formula  space group  functional  distance between the nearest vanadium and osmium atoms [angstrom]  distance between the nearest vanadium and tungsten atoms [angstrom]
V2WOs  Fm-3m  r2SCAN meta-GGA  2.62  2.62